{"compound": "copper nickel vanadium oxide (Cu3NiV4O14)", "space_group": "P1, #1", "method": "PBEsol", "remark": "doubtful: the cell isn't fully relaxed", "theoretical bandgap energy [eV]": 0.17}
{"compound": "intermetallic Co5Al", "space_group": "P-62m, #189", "method": "r2SCAN", "magnetization M [μB per atom]": 1.42}
{"compound": "scandium nickel carbide (ScNiC2)", "space_group": "P4/nmm, #129", "system": "(100) facet, 5.0 Å thick layer", "method": "r2SCAN", "mean nearest-neighbor separation [Å]": 1.736, "film thickness t from the outermost nuclear positions [Å]": 3.414, "shortest interatomic distance [Å]": 1.311}
{"compound": "intermetallic Ag3Sn(100)", "space_group": "Imm2, #44", "system": "6.3 Å thick layer", "method": "PBEsol", "near-Fermi-level density of states (DOS, window half-width ≈ 0.2 eV) [states/eV per atom]": 0.313}